According to PBEsol on r²SCAN+rVV10 geometries, a freestanding (101)-oriented tetragonal ZrO₂ (P42/nmc) thin film with a thickness of 6 cation layers (indices referred to a 3.6 × 3.6 × 5.2 Å cell, clean surfaces, 2 Sm substituting for Zr and 1 O vacancy per 45 Å² surface cell, dopants in the top cation layer) (remark: the same calculation in r2SCAN+rVV10 missed its lab check; the doped film is only metastable with the dopants in the middle) has an E_seg relative to the middle of the film (negative means favorable) of -0.554 eV per Sm.